Computed values

We ran r2SCAN+rVV10//rev-vdW-DF2 on the reaction Ru(C6H6)(chd)* + O* → Ru(cyclo[CH2CHCHCHCHCH])(C6H6)* + OH* on Ru(10-15) (chd: 1,3-cyclohexadiene) (remark: this method puts whole depositions too far uphill) and found that its reaction energy (each species adsorbed separately) is -1.71 eV.

We ran optB88-vdW//rev-vdW-DF2 on the reaction Mo(CH2CHCH2)Cp(CO)2* + O* → Mo(CH2CHCH2)(CO)2* + cyclo[CH(O)CHCHCHCH]* on Mo(321) (remark: this method puts whole depositions too far uphill) and found that its reaction energy (each species adsorbed separately) is 0.36 eV.